First-principles data

* w-AlN, B substituting for Al complexed with Zr substituting for Al (BAl–ZrAl), charge -1, spin 1, about Cs symmetry, nucleus: N with 4 Al at 1.87 to 1.91 Å, 3.74 Å from the atom with the most spin, mean of 2 alike: r²SCAN on HSE06 geometries (remark: sensitive to the k-mesh; in a test radical the isotropic part was over 25% off the all-electron value) isotropic ¹⁴N hyperfine coupling a 12.0 MHz, axial ¹⁴N hyperfine coupling b (A∥ = a + 2b) 0.81 MHz
* h-BN, Be substituting for B (BeB), at the measured lattice, charge 0, spin 1/2, about C2v symmetry, nucleus: N with 3 B at 1.44 to 1.47 Å, 4.45 Å from the atom with the most spin: r²SCAN on HSE06 geometries (remark: in a test radical the isotropic part was over 25% off the all-electron value) isotropic ¹⁴N hyperfine coupling a 5.44 MHz, axial ¹⁴N hyperfine coupling b (A∥ = a + 2b) 4.63 MHz